First-principles data

| Crystal | System | Functional | Remark | Result |
|---|---|---|---|---|
| the product complex of the gas-phase reaction Hf(CH3)2Cp2 + SiCl(OSiH3)3 → Hf(CH3)Cp2Cl + Si(CH3)(OSiH3)3 | singlet; second reactant: a molecular model of a chloride; surface modeled: silica | PW6B95-D3(BJ)//ωB97X-D3(BJ) | not checked against measurements | 298 K enthalpy referenced to the isolated reactants -152.1 kJ mol⁻¹ |
| D022 Al3Ti(112) with one adsorbed C atom per cell | surface cell area 110 Å² | LAK + Boltzmann transport | the same calculation in r2SCAN missed its lab check on pure metals | drift-momentum loss fraction 1 − p on electron scattering (specular = 0) 0.893; surface-scattering contribution to the resistivity–thickness product per surface, thick-film limit, averaged over current directions 22.56 μΩ cm nm; excess resistivity × film thickness per surface, thick-film limit, for current flow along [11-1] 28.22 μΩ cm nm; excess resistivity × film thickness per surface, thick-film limit, for current flow along [1-10] 16.93 μΩ cm nm; per-defect diffuse scattering cross section 22.3 Å²; increase in ρt over the clean surface, normalized to 1 defect per nm² 5.63 μΩ cm nm |
| amorphous In-Ga-Zn-O (In:Ga:Zn = 2:1:1) | O atom (bonded to 3 In; 3.39 Å from the defect) at interstitial H (charge +1; as a hydroxyl; nearest metals Ga at 2.3 Å, In at 2.4 Å, Ga at 2.5 Å, Ga at 2.8 Å and In at 3.0 Å) | DFT-r2SCAN | such values missed their lab check; a learned potential made the glass | oxygen-17 quadrupolar coupling C_Q 5.43 MHz; η (EFG) 0.43 |
| gaseous WCl | name: tungsten monochloride | ωB97M-V//ωB97X-D3(BJ) | - | W 5d character of the orbital vacated on vertical ionization 79 %; Cl 3p character of the orbital vacated on vertical ionization 17 %; portion of the vertically ionised orbital falling outside the shells occupied in the free atoms 4 %; root-mean-square orbital radius r_rms of the electron removed by vertical ionization 1.5 Å |
| hydrolytic Si–N scission mediated by aqueous NH3 in a Si(NH2)3-NH2 cluster representing silicon nitride | 3 added explicit waters, c(etchant) = 1 mol/L, along the associative path | LC-ωPBE-D3(BJ)/SMD//B3LYP-D4 | this method missed its lab check; ωB97M-V's Si-N barriers are far below those from measured etch rates | effective activation Gibbs energy at 25 °C (maximum rise above the lowest preceding minimum, reactants included) 66.9 kJ mol⁻¹; log₁₀(k_TST/s⁻¹) per bond (25 °C, [etchant] = 1 M) 1.1 |
| interstitial H near the interface of Al2O3 on 4H-SiC(0001) | 4.9 Å into the amorphous Al2O3 from interface 1, the Si face, (0001), of 4H-SiC against Al2O3, bonded to 1 O at charge +1, bonded to 2 Al at charge -1 | DFT-HSE06 | one site in one model; shallow levels aren't counted; its depth differs with its charge | stable charge state q at E_F = E_V (4H-SiC) 1 e; q at E_F = E_CBM (4H-SiC) -1 e |
| fluorite-type NiSi2(111)/O (3.2 nm⁻²)/NiSi2(111) junction with both leads Si-terminated | layers listed bottom-up, with close-packed rows aligned and the two leads in twin orientation | DFT-r2SCAN | an idealized interface | average net charge of the interlayer's oxygen atoms from Bader partitioning -1.71 e; closest O-Si approach 1.62 Å; closest O-Ni approach 3.22 Å |
| the aqueous equilibrium [CoF(H2O)5]²⁺ + F⁻ ⇌ [CoF2(H2O)4]⁺ + H2O | - | PBE0-D3(BJ)/SMD//B3LYP-D4 with 12 explicit outer waters | the same calculation in ωB97M-V/SMD missed its lab check; the method's mean absolute error on like measurements is 2.2 log units | log K for binding at 25 °C -0.7 |